TiO2 (space group Fd-3m), +2.4% biaxial strain in the (001) plane, other dimensions held by DFT-PBE (remark: doubtful) -> hole conductivity effective mass (directional harmonic mean) 1.333 m_e [measured: unstrained TiO2 (anatase, I41/amd): hole mass 0.8 m_e]
CuClBr, sheet, on the lattice of NiClBr by DFT-PBEsol -> avg. NN distance r_NN 2.437 angstrom, vertical distance between the top and bottom atoms 2.786 angstrom, average Cu-site bond length (6 nearest neighbors) 2.463 angstrom
InGa5P3As3 (space group No. 8), -0.75% biaxial strain in the (001) plane by DFT-PBEsol -> electron band mass 0.09 m_e
NbGe2 (space group Cmcm) by DFT-PBEsol -> density of states at the Fermi energy 0.540 states/eV per atom